Calculated properties

crystal  symmetry  system  functional  remark  result
Ba₂Mg₂Ga  C2/c  Gaᵢ× center, vs. pure elements, 40 atoms/cell  DFT-LDA  doubtful: it includes the strain energy of another functional's geometry  energy of formation -0.1 eV
ZrMoN₂  Pnma  -  PET-MAD-S 1.6 (machine-learned potential)  -  min. optical phonon freq. at Γ (imag. as negative) 117.7 1/cm
Al₈PAs₅Sb₂  Cm  v_{Al}× center (site 4 of 8), vs. pure elements, 32 atoms/cell  PET-OMat-S (machine-learned potential)  -  energy of formation 3.0 eV
PtCu₃  P6₃/mmc  -  OFR2  -  average DOS within approximately ±0.4 eV of the Fermi level 0.412 states/eV per atom
sodium iodate (NaIO₃)  Pnma  (100) facet, 9.6-Å-thick slab  DFT (PBEsol)  -  calculated E_g 3.6 eV
calcium iridate (CaIrO₃)  R3̄  (0001) facet, 19.4-Å-thick slab  DFT (PBEsol)  -  average DOS within approximately ±0.2 eV of the Fermi level 0.544 states/eV per atom; degree of spin polarisation around E_F -47.93 %; largest atomic spin magnetic moment 0.517 Bohr magnetons
tungsten sulfoselenide (WSeS)  Cm  -  GFN1-xTB (tight binding)  doubtful: it relaxed to a cell whose proportions differ from the given one's by over 8%  bulk modulus K 59 GPa
Mg₃PdAu  Cmcm  -  PET-OMat-S (machine-learned potential)  -  E_form -0.6 eV per atom
Zr₂MnRh  -  (110) film, about 11 Å thick, with iron in place of the outermost manganese  HSE12  -  average DOS within approximately ±0.2 eV of the Fermi level 0.359 states/eV per atom
calcium metaniobate (CaNb₂O₆)  C2/m  v_{Ca}× center, supercell of 36 atoms  DFT (PBEsol)  -  average displacement of first-nearest-neighbor atoms away from the defect site 0.197 angstrom; maximum displacement of a host atom from its unrelaxed position 0.283 angstrom
RhPt₃In(001) slab  Cmcm  3.9-Å-thick slab  HSE06 hybrid DFT  -  work function φ 5.0 eV
W₂TiMoTe₈  P1  Te_{W}× center, supercell of 24 atoms  r2SCAN+rVV10  -  average displacement of first-nearest-neighbor atoms away from the defect site 0.306 angstrom; maximum displacement of a host atom from its unrelaxed position 0.721 angstrom